First-principles data

We ran rMS-RPBEl on W2VSnSe8 [P3m1] (on the lattice of W2VSnS8) and found that its DOS near E_F (about ±0.4 eV) is 0.423 states/eV per atom.

When Cd5HgO6 [#12] ((001)-plane biaxial strain: +1.6%) is calculated with optB88-vdW, the DOS near E_F (about ±0.4 eV) is 0.308 states/eV per atom, the strain-induced change in total energy is 4.202 meV atom⁻¹ and the average of the two in-plane principal stresses (tension taken as positive) is 3.029 GPa.

We ran SG4 on β-Mn-type Mo3Al2C and found that its DOS near E_F (about ±0.4 eV) is 0.674 states/eV per atom.

We ran DFT-r2SCAN on Fe7Mo6 [R-3m] and found that its DOS near E_F (about ±0.4 eV) is 0.936 states/eV per atom, its spin polarization ratio near the Fermi energy is -2.90 % and its maximum site-projected spin moment is 2.420 μB.

We ran DFT-r2SCAN on Ag5PdAl9 [#146] ((10-10)-plane biaxial strain: +1.2%) and found that its DOS near E_F (about ±0.4 eV) is 0.257 states/eV per atom, its strain-induced change in total energy is 2.748 meV atom⁻¹ and its average of the two in-plane principal stresses (tension taken as positive) is 2.019 GPa.

We ran DFT-PBEsol on SiN2O7 [#176] and found that its DOS near E_F (about ±0.4 eV) is 0.574 states/eV per atom.

When Mn16GaGe [C2/m] is calculated with DFT-PBEsol, the DOS near E_F (about ±0.4 eV) is 1.237 states/eV per atom, the Hill-averaged shear modulus G_H is 110.1 GPa, the Young's modulus (Voigt–Reuss–Hill average) is 290.2 GPa, the ν_H is 0.318, the longitudinal sound velocity v_l (polycrystalline) is 6.859 km s⁻¹ and the polycrystalline transverse sound velocity is 3.541 km s⁻¹.

When In3S4 [#227] ((001)-plane biaxial strain: +2%) is calculated with TASK, the DOS near E_F (about ±0.4 eV) is 0.333 states/eV per atom.

When MoReS2Te2 [#44] ((001)-plane biaxial strain: -1.6%) is calculated with DFT-r2SCAN, the DOS near E_F (about ±0.4 eV) is 0.371 states/eV per atom, the strain-induced change in total energy is 3.680 meV atom⁻¹ and the average of the two in-plane principal stresses (tension taken as positive) is -1.722 GPa.

When W6Fe7 [R-3m] is calculated with DFT-PBEsol (remark: doubtful), the DOS near E_F (about ±0.4 eV) is 1.126 states/eV per atom, the spin polarization ratio near the Fermi energy is -10.06 % and the maximum site-projected spin moment is 0.878 μB.

When Ba2MnNiAs2N [#1] (↑↑ spin arrangement) is calculated with optB86b-vdW, the DOS near E_F (about ±0.4 eV) is 0.499 states/eV per atom, the spin polarization ratio near the Fermi energy is 7.35 % and the maximum site-projected spin moment is 1.527 μB.

We ran DFT-r2SCAN on Zr2TiPt4Si4 [#71] (-1.2% [010] uniaxial strain) and found that its DOS near E_F (about ±0.4 eV) is 0.331 states/eV per atom, its strain-induced change in total energy is 1.816 meV atom⁻¹ and its uniaxial stress σ (positive in tension) is -2.986 GPa.

We ran r2SCAN+D3(BJ) on ZrNbTi2V2Ru2 [#115] and found that its DOS near E_F (about ±0.4 eV) is 0.769 states/eV per atom and its maximum site-projected spin moment is 1.942 μB.

We ran HSE12s on Ca4Ni4Si3Ge [#146] and found that its DOS near E_F (about ±0.4 eV) is 0.261 states/eV per atom.

When Mg4Pd3Cu [#63] is calculated with DFT-r2SCAN, the DOS near E_F (about ±0.4 eV) is 0.339 states/eV per atom and the total-energy difference E − E(ordered I4/mmm) is 0.616 meV atom⁻¹.

We ran DFT (LDA) on AgSbH6 [#139] and found that its DOS near E_F (about ±0.4 eV) is 0.128 states/eV per atom.

When RuAg7 [#139] is calculated with HISS, the DOS near E_F (about ±0.4 eV) is 0.256 states/eV per atom and the maximum site-projected spin moment is 1.995 μB.

When Cd2SnGeAs4 [#42] is calculated with DFT (LDA), the DOS near E_F (about ±0.4 eV) is 0.194 states/eV per atom.

We ran HISS on TiNi3Si2 [#12] and found that its DOS near E_F (about ±0.4 eV) is 0.375 states/eV per atom.

When La2Fe2SiGe3 [P-1] is calculated with DFT-PBEsol, the DOS near E_F (about ±0.4 eV) is 0.611 states/eV per atom and the total-energy difference E − E(ordered Pm) is 65.65 meV atom⁻¹.

We ran DFT-HSE06 on TaRuCu3Pt [#8] (Cm atomic arrangement with 33% mixed pairs) and found that its DOS near E_F (about ±0.4 eV) is 0.447 states/eV per atom.

We ran DFT-r2SCAN on Ti2W2CoPt3Si8 [#12] and found that its DOS near E_F (about ±0.4 eV) is 0.425 states/eV per atom.

We ran r2SCAN+rVV10 on WSi2 [#62] ((001)-plane biaxial strain: +1.6%) and found that its DOS near E_F (about ±0.4 eV) is 0.091 states/eV per atom.

We ran BLYP on Ir2CoZn [#12] (spin spiral with a rotation angle of 120°) and found that its DOS near E_F (about ±0.4 eV) is 1.337 states/eV per atom and its maximum site-projected spin moment is 1.384 μB.